Simulation summary

crystal & symmetry & system & functional & result \\
\hline
AgAlTe$_{2}$ & R$\bar{3}$m, no. 166 & Sb-on-Te substitution (Sb$_\text{Te}$), 1 out of 14 & DFT (LDA) & average DOS within approximately ±0.4 eV of the Fermi level 0.368 states/eV per atom \\
ordered VSSe$_{0.5}$Te$_{0.5}$ & P3m1, no. 156 & - & DFT (PBE) & average DOS within approximately ±0.4 eV of the Fermi level 0.618 states/eV per atom; spin polarisation in the vicinity of the Fermi level -25.56 %; maximum local spin moment 0.852 Bohr magnetons \\